Simulation summary

formula  case  functional  remark  result
Ge–H bond of the SiGe model cluster GeH₂(SiH₃)–H oxidized by aqueous H₂O₂ in the presence of F⁻  3 extra explicit H2O, preassociated etchant at 1 mol/L, concerted oxidation  ωB97M-V/SMD//B3LYP-D4  this method missed its lab check; probably too high, as this functional overestimates saddles with a long O-O bond  electronic energy of the transition state relative to the separated reactants (Ge-O forms, H-O forms, Ge-H breaks, O-O breaks and H transfer) 135.7 kJ/mol
cleavage of the Zr–O bond of the zirconium silicate cluster model Zr(OSiH₃)₂(OH)-OSiH₃ by OH⁻ in water  extra explicit H2O: 3, etchant: 1 mol/L, reaction type: hydrolysis  ωB97M-V/SMD//B3LYP-D4  this method missed its lab check; the vibrations don't confirm a saddle; includes the metal's uptake of water; the metal may hold too few waters; forms with a further bridge, which can be much lower, were left out  electronic energy of the Zr–O bond-breaking TS with respect to the isolated reactants -106.1 kJ mol⁻¹
the aqueous cleavage of the Hf-O bond of HfF3-OSi(OH)3 (a cluster model of a silicate of Hf) by acid hydrolysis with H3O⁺  3 further explicit waters, etchant at 1 mol/L, hydrolysis  ωB97M-V/SMD//B3LYP-D4  this method missed its lab check; includes the metal's uptake of water; the metal may hold too few waters; forms with a further bridge, which can be much lower, were left out  electronic energy of the Hf–O bond-breaking TS with respect to the isolated reactants -129.1 kJ mol⁻¹
aqueous cleavage of the Ti-N bond of Ti(OH)3-NHTi(OH)3 (a cluster model of the oxidised surface of a nitride of Ti) by water (helped by NH3)  extra explicit H2O: 3, etchant: 1 mol/L, reaction type: hydrolysis  ωB97M-V/SMD//B3LYP-D4  this method missed its lab check; includes the metal's uptake of water; the metal may hold too few waters; forms with a further bridge, which can be much lower, were left out  electronic energy of the Ti–N bond-breaking TS with respect to the isolated reactants -87.4 kJ mol⁻¹